Q: What does rev-vdW-DF2 give for HCHO adsorbed on Ru(0001) precovered with p-cymene at 0.6 molecules per nm² (1.59 nm² cell, cymene: p-cymene) (remark: this method missed its lab check on clean surfaces; the clean surface's cell may differ in width)?
A: The change in adsorption energy relative to the clean surface (positive = weaker binding) is -0.06 eV.

Task: estimate the optB88-vdW//rev-vdW-DF2 result for AlH(CH3)2* on I-precovered Al-terminated γ-TiAl(110) (7.3 I per nm²) (surface cell area 1.37 nm²) (remark: the same calculation in rev-vdW-DF2 missed its lab check on clean surfaces; the surface itself rearranges; the layer rearranges into a lower form than its reference; an adsorbed state may be short-lived; the layer has a lower arrangement that the search missed; the search may have missed a lower arrangement of the layer; may include a further rebuilding of the surface; it binds differently on the clean surface).
Answer: change in adsorption energy relative to the clean surface (positive = weaker binding) 0.36 eV

Task: estimate the r2SCAN+rVV10//rev-vdW-DF2 result for SiH2I2 adsorbed on Si-terminated IrSi(011) (axes b < a < c) precovered with 4.4 PF3 per nm² (1.57 nm² cell) (remark: the same calculation in rev-vdW-DF2 missed its lab check on clean surfaces; an adsorbed state may be short-lived; it may split as it lands; it binds differently on the clean surface).
Answer: change in adsorption energy relative to the clean surface (positive = weaker binding) 0.43 eV

Q: What does r2SCAN+rVV10//rev-vdW-DF2 give for CH2CH2I adsorbed on Ir(111) precovered with 1.9 hfac per nm² (1.61 nm² cell, hfac: hexafluoroacetylacetonate) (remark: the same calculation in rev-vdW-DF2 missed its lab check on clean surfaces; the clean surface's cell may differ in width)?
A: The change in adsorption energy relative to the clean surface (positive = weaker binding) is 0.03 eV.

Q: What does rev-vdW-DF2 give for Al(CH3)2 adsorbed on Al-terminated RuAl(100) precovered with 2.5 (EtCp) per nm² (1.61 nm² cell) (remark: this method missed its lab check on clean surfaces; the layer rearranges into a higher form than its reference, and a lower one may exist; an adsorbed state may be short-lived; the search may have missed a lower arrangement of the layer; the clean surface's cell may differ in width)?
A: The change in adsorption energy relative to the clean surface (positive = weaker binding) is 0.54 eV.

Q: What does RPBE//rev-vdW-DF2 give for SiH3N(CH3)2 adsorbed on Si-terminated CoSi2(111) precovered with 9.0 Cl per nm² (1.12 nm² cell) (remark: the same calculation in rev-vdW-DF2 missed its lab check on clean surfaces; the surface itself rearranges; may include a further rebuilding of the surface; it binds differently on the clean surface)?
A: The change in adsorption energy relative to the clean surface (positive = weaker binding) is 0.07 eV.

Task: estimate the RPBE//rev-vdW-DF2 result for Cu(Me-amd) adsorbed on Al-terminated θ-CuAl2(001) precovered with 2.7 CH3CH(CH2)CH3 per nm² (1.46 nm² cell, Me-amd: N,N'-dimethylacetamidinate) (remark: the same calculation in rev-vdW-DF2 missed its lab check on clean surfaces; the surface itself rearranges; an adsorbed state may be short-lived; the search may have missed a lower arrangement of the layer).
Answer: change in adsorption energy relative to the clean surface (positive = weaker binding) 0.93 eV

Q: What does optB88-vdW//rev-vdW-DF2 give for SiH2CH3 adsorbed on Co/Si-terminated CoSi(100) precovered with 1.9 (Cp) per nm² (1.56 nm² cell) (remark: the same calculation in rev-vdW-DF2 missed its lab check on clean surfaces; the clean surface's cell may differ in width)?
A: The change in adsorption energy relative to the clean surface (positive = weaker binding) is -0.09 eV.

Task: estimate the RPBE//rev-vdW-DF2 result for SiH2I adsorbed on Ni-terminated δ-Ni2Si(100) (axes b < a < c) precovered with 2.9 CH2CHCH2 per nm² (1.05 nm² cell) (remark: the same calculation in rev-vdW-DF2 missed its lab check on clean surfaces; a pose with a barely broken bond is lower; an adsorbed state may be short-lived).
Answer: change in adsorption energy relative to the clean surface (positive = weaker binding) 1.51 eV

Q: What does r2SCAN+rVV10//rev-vdW-DF2 give for Mo(CH2CHCH2)Cp(CO)2 adsorbed on Mo(110) precovered with 9.1 CO per nm² (surface cell area 1.75 nm²) (remark: the same calculation in rev-vdW-DF2 missed its lab check on clean surfaces; it may split as it lands)?
A: The change in adsorption energy relative to the clean surface (positive = weaker binding) is 2.35 eV.

Q: What does RPBE//rev-vdW-DF2 give for Rh(hfac)(CO)2 adsorbed on Rh(111) precovered with 11.4 Al per nm² (1.57 nm² cell, hfac: hexafluoroacetylacetonate) (remark: the same calculation in rev-vdW-DF2 missed its lab check on clean surfaces; the surface itself rearranges; it may split as it lands; the layer has a lower arrangement that the search missed; the search may have missed a lower arrangement of the layer; it binds differently on the clean surface)?
A: The change in adsorption energy relative to the clean surface (positive = weaker binding) is -2.86 eV.

Task: estimate the rev-vdW-DF2 result for AlH(CH3)2 adsorbed on (110)-oriented, Al/Rh-terminated RhAl after prior adsorption of 7.9 CH3 per nm² (surface cell area 1.01 nm²) (remark: this method missed its lab check on clean surfaces; a bond is so stretched that an adsorbate may be little more than its pieces; it binds differently on the clean surface).
Answer: change in adsorption energy relative to the clean surface (positive = weaker binding) 1.92 eV